[PBE0-D3(BJ)//ωB97X-D3(BJ)] gas-phase dissociative electron attachment e⁻ + MoCp2(NH2)2 → MoCp2(NH2) + NH2⁻ (remark: not checked against measurements): thermochemical threshold at 0 K = 1.45 eV
[B2GP-PLYP-D3(BJ)//ωB97X-D3(BJ)] gas-phase dissociative electron attachment e⁻ + Ru(EtCp) → Ru + EtCp⁻ (remark: not checked against measurements; an atom's spin-orbit lowering may be too small): thermochemical threshold at 0 K = 1.71 eV
[r²SCAN-D4//ωB97X-D3(BJ)] gas-phase ion-pair formation e⁻ + ScCl2(OEt) → ScCl(OEt)⁺ + Cl⁻ + e⁻ (remark: not checked against measurements): thermochemical threshold at 0 K = 7.87 eV
[r²SCAN-D4//ωB97X-D3(BJ)] gas-phase reaction e + PH(NH₂) → NH₂⁺ + PH + 2e (remark: not checked against measurements; a structure keeps a stray imaginary mode): thermochemical threshold at 0 K = 14.26 eV